{"compound": "vacuum-separated Hf₀.₅Zr₀.₅O₂ (1̄11) slab containing 5 cation layers and constructed from the monoclinic structure (space group P21/c)", "system": "strained -3% along both in-plane axes, Hf and Zr on alternating atomic planes, nothing adsorbed", "method": "r2SCAN+rVV10", "remark": "not checked against measurements", "mean bond distance from O to its 2 nearest-neighbor cations at the surface where the vacuum level is higher [Å]": 1.96, "mean atoms-in-molecules (AIM) charge per O atom bonded to 2 cations at the face whose vacuum level lies higher [e]": -1.21, "mean bond distance from O to its 3 nearest-neighbor cations at the surface where the vacuum level is higher [Å]": 2.11, "mean atoms-in-molecules (AIM) charge per O atom bonded to 3 cations at the face whose vacuum level lies higher [e]": -1.32, "mean bond distance from O to its 4 nearest-neighbor cations at the surface where the vacuum level is higher [Å]": 2.16, "mean atoms-in-molecules (AIM) charge per O atom bonded to 4 cations at the face whose vacuum level lies higher [e]": -1.35}
{"compound": "Pca2_1 ZrO₂ (110) slab in vacuum (8 cation layers)", "system": "bulk spontaneous polarization along [001], 1×2 surface supercell, clean faces", "method": "r2SCAN+rVV10", "remark": "not checked against measurements", "mean bond distance from surface O to its 2 nearest-neighbor cations [Å]": 2.01, "mean Bader charge of 2-coordinate oxygen at the surface [e]": -1.26, "mean bond distance from surface O to its 3 nearest-neighbor cations [Å]": 2.12, "mean Bader charge of 3-coordinate oxygen at the surface [e]": -1.32}
{"compound": "Pca2_1 HfO₂ (001) slab in vacuum (2 cation layers)", "system": "polar direction [001], 1×2 periodicity, 1 O²⁻ relocated per 52 Å² cell (negative face → positive face, by as-cleaved polarity)", "method": "r2SCAN+rVV10", "remark": "not checked against measurements; the film left that phase as it relaxed, and what it became depends on the search", "mean cation–O bond length for 2-coordinate O on the positively polarized surface [Å]": 1.96, "average Bader charge of O_2c on the P+ surface [e]": -1.22, "mean cation–O bond length for 3-coordinate O on the positively polarized surface [Å]": 2.11, "average Bader charge of O_3c on the P+ surface [e]": -1.35, "mean cation–O bond length for 4-coordinate O on the positively polarized surface [Å]": 2.22, "average Bader charge of O_4c on the P+ surface [e]": -1.35}